Computed values

We ran rev-vdW-DF2 on orthorhombic GeS (+3.6% shear strain between [100] and [010]) and found that its electron effective mass is 0.26 electron masses.
When B1 CaO (-3.6% biaxial strain in the (110) plane, other dimensions held) is calculated with GLLB-SC, the electron effective mass is 0.61 electron masses. Measurements on unstrained CaO (phase not stated) find an electron mass of 0.68 m_e (700 to 800 K, polaron, Hall mobility).
When Na2SiN2 [C2/m, no. 12] (on the lattice of Na2CN2) is calculated with r2SCAN, the electron effective mass is 0.32 electron masses.
We ran PBEsol on LaInCdTeSe2 [Pm, no. 6] and found that its electron effective mass is 0.27 electron masses.
When Ba2ZnO3 [P-3m1, no. 164] is calculated with rMS-RPBEl, the electron effective mass is 0.38 electron masses.
We ran PBEsol on Sr5SSe4 [Immm] (remark: doubtful) and found that its electron effective mass is 0.38 electron masses.
We ran MS2 on LiGeBiTe3 [P3m1, no. 156] (remark: doubtful) and found that its electron effective mass is 0.21 electron masses.
When YAlO3 perovskite (+3% biaxial strain in the (100) plane) is calculated with LAK, the electron effective mass is 1.80 electron masses.
We ran PBEsol on chalcopyrite AgGaS2 [I-42d] (-1.6% biaxial strain in the (110) plane) and found that its electron effective mass is 0.14 electron masses.
We ran TASK on COSe [R3m] (remark: doubtful) and found that its electron effective mass is 2.70 electron masses.
When C7H4Br2O [P2_1/m, no. 11] is calculated with HSE06+D3(BJ), the electron effective mass is 4.86 electron masses.
When Bi2ScSbTe6 [Pm] is calculated with r2SCAN+rVV10 (remark: doubtful), the electron effective mass is 0.35 electron masses.
We ran GLLB-SC on chalcopyrite MgGeAs2 (+2.4% biaxial strain in the (100) plane) and found that its electron effective mass is 0.10 electron masses.
When BaAu2GeS2Se2 [P2_12_12, no. 18] (on the lattice of SrAu2GeS2Se2) is calculated with PBEsol, the electron effective mass is 0.26 electron masses.
When BeAs2 [C2/c, no. 15] (at 12 GPa) is calculated with TM (remark: doubtful), the electron effective mass is 0.36 electron masses.
We ran EV93 on CaMgSn2P4 [I-4, no. 82] and found that its electron effective mass is 0.24 electron masses.
We ran MS1 on Mg2P2O7 [P2_1/c, no. 14] (on the lattice of Fe2P2O7) and found that its electron effective mass is 0.46 electron masses.
When MgCdS2 [P3m1, no. 156] (+2% biaxial strain in the (10-10) plane) is calculated with LDA, the electron effective mass is 0.18 electron masses.
When CO2 [Pbcn] (at 1 GPa) is calculated with HLE17, the electron effective mass is 0.99 electron masses.
When β-Al2TiO5 [Cmcm] is calculated with TASK, the electron effective mass is 2.59 electron masses.
When LiTaO3 [Pnma, no. 62] (at 3 GPa) is calculated with GLLB-SC, the electron effective mass is 1.29 electron masses.
We ran MS1 on C2H7N3O2 [P-1, no. 2] (at 3 GPa) and found that its electron effective mass is 2.99 electron masses.
When C5FeO5 [C2/c, no. 15] (at 1 GPa) is calculated with LDA, the electron effective mass is 4.48 electron masses.
We ran rVV10 on COS [R3m, no. 160] (-1% biaxial strain in the (10-10) plane) (remark: doubtful) and found that its electron effective mass is 1.38 electron masses.
We ran HSE06+D3 on Ge2H6O2S [Cmcm, no. 63] (-1.5% uniaxial strain along [010]) and found that its electron effective mass is 0.77 electron masses.
We ran HLE17 on C8H6S2 [P21/c] (+1.5% uniaxial strain along [001], other dimensions held) and found that its electron effective mass is 3.88 electron masses.
We ran HSE06 on LiVOsSn [F-43m, no. 216] and found that its electron effective mass is 0.63 electron masses.
We ran HLE17 on ScAgOSe [P4/nmm, no. 129] (remark: doubtful) and found that its electron effective mass is 2.86 electron masses.
We ran LDA on CsMg3CdP3 [Pmm2, no. 25] and found that its electron effective mass is 0.32 electron masses.
When LaH2Br [R-3m] (+1.5% shear strain between [11-20] and [0001]) is calculated with rev-vdW-DF2, the electron effective mass is 2.82 electron masses.
We ran r2SCAN+rVV10 on ZrSn2PtS8 [P3m1, no. 156] and found that its electron effective mass is 0.66 electron masses.
We ran LDA on SrMg2Te3 [P-3m1] and found that its electron effective mass is 0.26 electron masses.